Simulation summary

compound  system  theory  remark  central-anion displacement above the metal mid-height at s = 2.5 Å [Å]  central-anion displacement above the metal mid-height at s = 2.87 Å [Å]  central-anion displacement above the metal mid-height at s = 3.24 Å [Å]  central-anion displacement above the metal mid-height at s = 3.58 Å [Å]  central-anion displacement above the metal mid-height at s = 3.97 Å [Å]  central-anion displacement above the metal mid-height at s = 4.33 Å [Å]
α-In2Se3-type single layer of AlInS2Se whose five atomic planes run S, Al, Se, In, S from the bottom up  polar form with its fourfold metal at the bottom, uniform polarization reversal at fixed lattice, starting from fourfold metal below and sixfold above, s = path length over all atoms  r2SCAN+rVV10  not checked against measurements  -0.12  -0.22  -0.30  -0.37  -0.43  -0.46